Computed values

With HSE06, we obtain for the (010) facet of NaAuI3 (sodium gold iodide) in No. 12 (8.1-Å-thick slab) a calculated Eg of 1.83 eV. Calculations on Zr-site Ta (Ta_Zr) (next to 6 Hf and 6 Zr) in Hf-Zr compound HfZr2 in No. 189 (3.12% Ta doping) with r2SCAN yield a N(E) within ~0.4 eV of EF of 0.974 states/eV per atom. With GAM, we obtain for RbCrCl3 (rubidium chromium chloride) in No. 2 (remark: not the ground state) a highest spin magnetic moment among all atomic sites of 3.779 Bohr magnetons. With MVS, we obtain for the (111) facet of L12 MnPd3 (11.1-Å-thick slab) a magnetic moment per atom of 1.23 μB per atom. Calculations on Sr2CdTeO6 in No. 12 with PBEsol yield an effective mass of electrons of 0.38 m_e. With r2SCAN+D3(BJ), we obtain for HfZrMoS6 (hafnium zirconium molybdenum sulfide) in No. 149 a N(E) within ~0.4 eV of EF of 0.641 states/eV per atom, a polycrystalline shear modulus in the Voigt-Reuss-Hill approximation of 28.90 GPa, a VRH Young's modulus of 70.54 GPa and a VRH Poisson's ratio of 0.221. Calculations on SrRuGe3 in P63/mmc with r2SCAN yield a volume of 19.4 A^3/atom. With r2SCAN-L, we obtain for the Ti-Pd compound TiPd3 in No. 139 a N(E) within ~0.2 eV of EF of 0.511 states/eV per atom and an avg. Fermi velocity vF of 3.612 10⁵ m/s. Calculations on Sn-site Pb (Pb_Sn) in Sr-La-Sn compound SrLa2Sn2 in No. 127 (on 1 of 12 sublattice sites) with r2SCAN yield an a-axis length of 9.079 Å, a unit-cell parameter c of 4.208 Å, a doped-site bond distance d_avg, averaged over the 8 nearest neighbours of 3.430 Å and a change in average atomic volume of 0.273 %. Calculations on Ti2PtNiAl2 in P-6m2 with PBEsol yield a bulk modulus of 160 GPa. With rSCAN, we obtain for a neutral F interstitial in c-Zr3N4 in I-43d (28-atom cell, Zr-rich) (remark: doubtful: it includes the strain energy of another functional's geometry) an E_f of 0.87 eV. With HSE06, we obtain for Cd3STe2 in P3m1 an a-axis length of 4.479 Å, a unit-cell parameter c of 11.01 Å, a ρ of 5.423 g/cm3, an avg. NN distance rNN of 2.692 Å and a smallest interatomic separation of 2.544 Å. Calculations on the (110) surface of FeCoPt4Ni4 in P4mm (5.6 Å film) with r2SCAN yield a magnetic moment per atom of 1.05 μB per atom. With r2SCAN, we obtain for a neutral Pd vacancy (V_Pd) (next to 4 Cu, 4 Pd and 4 Sn) in Pd-Cu-Sn compound Pd4Cu3Sn2 in No. 12 (36-site supercell) a N(E) within ~0.4 eV of EF of 0.337 states/eV per atom. With r2SCAN, we obtain for In-site Pb (Pb_In) in W-Ir-In compound WIr2In in No. 123 (on 1 of 8 sublattice sites) a N(E) within ~0.4 eV of EF of 0.450 states/eV per atom. Calculations on the (010) facet of Ba2Se3 (barium selenide) in No. 2 (14.7-Å-thick slab) with optB88-vdW yield an electron affinity (EA) of 2.26 eV. With PBEsol, we obtain for a neutral Na vacancy (V_Na) (site 1 of 2) in Na2LiRhCl6 (sodium lithium rhodium chloride) in No. 146 (30-site supercell) a total spin magnetic moment of the cell of 1 Bohr magnetons and a highest spin magnetic moment among all atomic sites of 0.295 Bohr magnetons. Calculations on the Y-Ni-Ga-Sn compound Y3NiGa3Sn2 in No. 189 with HSE06 (remark: doubtful: it includes the strain energy of another functional's geometry) yield a formation energy per atom of -0.70 eV atom⁻¹. With HSE06, we obtain for the (110) facet of ordered Mg0.5Zn0.5Hf2 in No. 123 (8.9-Å-thick slab) a calculated Eg of 0.00 eV. With HSE06+D3(BJ), we obtain for 2H-tungsten disulfide a calculated Eg of 1.56 eV. In experiments on WS2 (P63/mmc), the band gap is 1.4 eV (indirect, bulk). Calculations on the (001) surface of HfMoGe in Pnma (8.3 Å film) with r2SCAN+D3(BJ) yield a specific surface energy of 2.67 J/m^2. With HSE12, we obtain for the neutral As self-interstitial (As_i) in SrRhAs (strontium rhodium arsenide) in No. 194 (24-site supercell) a N(E) within ~0.4 eV of EF of 0.414 states/eV per atom. Calculations on Pt-site Pd (Pd_Pt) in Zr-Pt-Ga compound Zr4PtGa3 in No. 25 (on 1 of 4 sublattice sites) with SevenNet-l3i5 (machine-learned potential) yield a substitutional energy of 0.83 eV. Calculations on ordered Sc2Al0.5In0.5Si2 in No. 83 with SevenNet-l3i5 (machine-learned potential) yield a bulk modulus of 89 GPa. With r2SCAN, we obtain for the Ta-Rh-Cu-Ni compound TaRhCu2Ni2 in No. 44 a volume of 12.2 A^3/atom. Calculations on the Ga-Mg-Bi compound Ga2Mg3Bi3 in No. 69 with LAK (remark: doubtful: it includes the strain energy of another functional's geometry) yield a ΔE_mix vs. Pm-3m GaBi3 and Pm-3m GaMg3 of 10.14 meV/atom. With LDA, we obtain for the (100) facet of Zr-Ir-Cu compound ZrIrCu in No. 63 (4.2-Å-thick slab) (remark: doubtful: it includes the strain energy of another functional's geometry) a specific surface energy of 2.54 J/m^2. Calculations on ordered Cd0.5Hg0.25Zn0.25Te in No. 38 with DD-r2SCANH yield a calculated largest spacing between adjacent energy levels near the Fermi level of 1.243 eV and a calculated E_LUMO − E_HOMO of 1.243 eV. With r2SCAN, we obtain for As-site Te (Te_As) (site 4 of 4) in ordered In0.875Ga0.125As0.5Sb0.5 in No. 6 (on 1 of 8 sublattice sites) (remark: doubtful) a substitutional energy of 0.15 eV. With PBEsol, we obtain for the (110) facet of L21 UNi2In (4.5-Å-thick slab) a WF of 3.22 eV. With PBEsol, we obtain for a neutral Se vacancy (V_Se) (next to 2 Mg and 2 Mn) in Mg2MnSe3 (magnesium manganese selenide) in No. 8 (30-atom cell, μi = μi(pure element)) (remark: not the ground state; doubtful: it relaxed to a cell whose proportions differ from the given one's by over 8%) an E_f of 3.83 eV. With PBEsol, we obtain for Cr substituting for Zn in zinc-blende ZnS in F-43m (1 in 16) a total spin magnetic moment of the cell of 4 Bohr magnetons and a highest spin magnetic moment among all atomic sites of 3.263 Bohr magnetons.